Simulation summary

HSE run on Rh2Sr2GeSi (P4mm), Eu at the Sr position (EuSr) (next to 4 Rh and 4 Si), 1 in 8 finished: substitution energy = -0.10 eV
GGA-PBEsol run on Sc2MoGa5 (I4mm), Zr substituting for Sc, 1 in 8 finished: substitution energy = 0.20 eV
PET-OMat-S (machine-learned potential) run on CuPt4Ca2Ge3 (P-4m2), neutral vacancy on the Pt sublattice (VPt) (site 2 of 3), 30-atom cell, from the pure elements finished: formation energy = 1.27 eV
GGA-PBEsol run on Co2NbTa3Si4 (C2) (remark: doubtful: it relaxed to a cell whose proportions differ from the given one's by over 8%) finished: volume = 13.8 Å³ per atom
GGA-PBEsol run on KNa2CrO4 (I-42m), (100) surface, 5.7 Å film finished: work function = 3.03 eV
LDA run on CuNiYSi2(100) surface (I-4m2), 11.8 Å film (remark: doubtful: it includes the strain energy of another functional's geometry) finished: surface energy = 2.08 J/m²
GGA-PBEsol run on HgGeSe (P21/m), (100) surface, 3.9 Å film finished: ionization potential = 4.96 eV
HSE06@PBE run on rhombohedral antimony triiodide (R-3), Te at the I position (TeI), 1 in 24 finished: calculated widest gap near the Fermi level = 1.894 eV, net spin moment of the cell = 1 μB, largest spin moment on one atom = 0.296 μB [experiment: undoped SbI3 (R-3): band gap = 2.3 eV]
AM05 run on AuZr3C (Cmcm) finished: density of states within about 0.2 eV of the Fermi level = 0.605 states/eV per atom
vdW-DF-cx run on magnesium nitride(10-10) surface (P6_3/mmc), 9.0 Å film finished: electron affinity = 3.14 eV
N12 run on HfPd5Cu2 (I4/mmm) finished: density of states within about 0.2 eV of the Fermi level = 0.259 states/eV per atom
HSE run on Zn4BeS5 (I-4m2) (remark: doubtful: it includes the strain energy of another functional's geometry) finished: formation energy = -0.99 eV per atom
r²SCAN run on wurtzite-stannite CdLi2GeS4(110) surface, 10.2 Å film finished: surface energy = 0.34 J/m²
PET-OMat-S (machine-learned potential) run on BiKTe2(10-10) surface (R-3m), 7.8 Å film finished: surface energy = 0.30 J/m²
r²SCAN run on V4AlSe8 (F-43m), (001) surface, 5.0 Å film finished: net magnetic moment = 0.54 μB per atom
HISS run on YSiTe3 (P-31m), sheet, 2 layers finished: calculated band gap = 1.85 eV
MS-PBEl run on Ge6Si5C (Cm) (remark: doubtful: it includes the strain energy of another functional's geometry) finished: formation energy = 0.22 eV per atom
SCAN+rVV10 run on Rb4CsBr5(010) surface (Immm), 10.4 Å film finished: electron affinity = 1.26 eV
HSE run on scandium oxybromide, neutral vacancy on the O sublattice (VO) in a sheet, 24-atom cell finished: calculated widest gap near the Fermi level = 2.359 eV, calculated gap between filled and empty levels = 2.170 eV
HSE12s run on VMo2Se5Te (Cm), sheet, 1 layer finished: largest spin moment on one atom = 1.638 μB
mBEEF run on CdAl4Sb4S (R3m), (11-20) surface, 8.7 Å film finished: electron affinity = 4.06 eV
PET-OMat-S (machine-learned potential) run on Li2UN2 (P-3m1) finished: formation energy = -0.99 eV per atom
GGA-PBEsol run on GeBi4Te7 (P-3m1), Nb at the Bi position (NbBi) (site 2 of 2), 1 in 12 finished: net spin moment of the cell = 2 μB, largest spin moment on one atom = 1.978 μB
HSE run on SrGeN2 (I-42d), neutral Sr vacancy, 32-atom cell, from the pure elements (remark: doubtful: it includes the strain energy of another functional's geometry) finished: formation energy = 5.95 eV
SOGGA run on Cu3PdLa2Ge4 (P-4m2), neutral vacancy on the Ge sublattice (VGe) (site 2 of 3), 30-atom cell finished: density of states within about 0.4 eV of the Fermi level = 0.465 states/eV per atom
MACE-MPA-0+D3(BJ) (machine-learned potential) run on AlIn2TeSe2 (Cm) finished: volume = 30.2 Å³ per atom
r²SCAN run on zirconium monosulfide (I4_1md), Hf at the Zr position (HfZr), 1 in 18 finished: lattice constant a = 3.442 Å, lattice constant c = 12.05 Å, mean distance from the doped site to its 6 nearest neighbours = 2.620 Å, change in volume per atom = -0.240 %
GGA-PBEsol run on PtRhScY (P4mm), neutral Sc on the Y site (ScY), 32-atom cell finished: density of states within about 0.4 eV of the Fermi level = 0.570 states/eV per atom
GGA-PBEsol run on NiRh3(110) surface (Pmmm), 10.8 Å film finished: density of states within about 0.2 eV of the Fermi level = 1.764 states/eV per atom
HSE run on PbGe2Br6, neutral Pb on the Ge site (PbGe) in a sheet, 27-atom cell finished: calculated widest gap near the Fermi level = 3.259 eV, calculated gap between filled and empty levels = 3.259 eV
GGA-PBEsol run on Al4Ta2Ti8C5Cl (R3m), middle pair (remark: doubtful: the reference from which the result counts may be unsound) finished: interaction energy of the pair (negative for attraction) = 0.335 eV
HSE run on bcc tungsten, substitutional Y (YW), 1 in 32 finished: substitution energy = 2.52 eV